Q: What does TPSS give for W3Mo2 (Fmmm) (-3.6% biaxial strain in the (100) plane, other dimensions held)?
A: The calculated band gap E$_g$ is 0.00 eV.